Computed values

layered hexagonal (held flat) AlN with Mg on 8.33% of the cation sites and Hf on 8.33% of the cation sites, clamped to the wurtzite phase's (0001) plane at +1% biaxial strain, one quasi-random Al40Mg4Hf4N48 cell
functional: r2SCAN+rVV10
cell volume normalized per cation site: 19.62 Å³
axial ratio c/a: 1.379
(σxx + σyy)/2 with z along the plane normal, tensile positive: -22.7 GPa

wurtzite AlN with Mg on 8.33% of the cation sites and Ge on 8.33% of the cation sites, stress-free, one quasi-random Al40Mg4Ge4N48 cell, lowest unconstrained path found for polarization reversal in 48 formula units
functional: r2SCAN+rVV10
V/N_cation at the transition state: 21.58 Å³
lattice parameter ratio c/a of the transition-state structure: 1.615
theoretical band-gap energy (at the transition state): 3.29 eV

polar orthorhombic (Pca21) HfO2 with La on 6.25% of the cation sites and compensating vacancies on 1.56% of the O sites, (111) film at -3% biaxial strain, one quasi-random Hf30La2O63 cell, uniform polarization reversal with the polar and spacer layers swapping roles
functional: r2SCAN+rVV10
V/N_cation at the transition state: 33.19 Å³
theoretical band-gap energy (at the transition state): 4.05 eV

rock salt GaN with Zn on 4.17% of the cation sites and Ge on 4.17% of the cation sites, stress-free, one quasi-random Ga44Zn2Ge2N48 cell
functional: r2SCAN+rVV10
cell volume normalized per cation site: 18.69 Å³